First-principles data

1. A15 V3Sn (Pm-3n): r²SCAN density of states within about 0.2 eV of the Fermi level 1.296 states/eV per atom
2. MnFePt6 (P4/mmm), on the lattice of MnFeNi6: PBE density of states within about 0.2 eV of the Fermi level 0.938 states/eV per atom, spin polarisation near the Fermi level -8.45 %, largest spin moment on one atom 3.141 μB